DFT results

BiF5 (space group No. 87)
functional: HSEsol
remark: doubtful
calculated widest gap near the Fermi level: 3.885 eV

MnTiO3 (space group R3c), Bi substituting for Ti, 1 in 8
functional: PBEsol
lattice constant a: 5.146 Å
lattice constant c: 14.02 Å
mean distance from the doped site to its 6 nearest neighbours: 2.302 Å
change in volume per atom: 3.104 %

MgZn3O4 (space group P3m1), (11-20) surface, 6.6 Å film
functional: PBE+D3
ionization potential: 6.0 eV

hexagonal WO3(11-20) (space group No. 191), t_film = 8.7 Å
functional: PBE
calculated smallest direct gap: 0.862 eV
measured: bulk WO3 (P21/c): smallest direct gap 3.5 eV (direct optical gap, photoelectrochemical)

2H-TaSe2 (space group P63/mmc), neutral Ta vacancy, 24-atom cell, Ta-rich
functional: PBE+D3(BJ)
formation energy: 4.1 eV

InSe (space group No. 160)
functional: PBE+D4
volume: 29 Å³/atom

BiSbO2Br2, nanosheet
functional: rSCAN
electron affinity: 5.0 eV

oP10-FeB4
functional: LDA
formation energy: -0.2 eV/atom

Ta3Nb2(001) (space group No. 12), t_film = 10.3 Å
functional: LDA
density of states within about 0.2 eV of the Fermi level: 1.223 states/eV per atom

Zn2SSe(11-20) (space group No. 156), t_film = 3.9 Å
functional: HSE06@PBE
calculated smallest direct gap: 3.932 eV

wurtzite ZnTe(11-20), t_film = 10.7 Å
functional: PBEsol
surface energy: 0.3 J/m2
measured: ZnTe (F-43m): surface energy 0.56 J/m² ((110) face, fracture energy, fracture experiments)

orthorhombic FeSe2, I-on-Se substitution, substitution level 1/16
functional: LDA
remark: doubtful: it includes the strain energy of another functional's geometry
substitution energy: 1.4 eV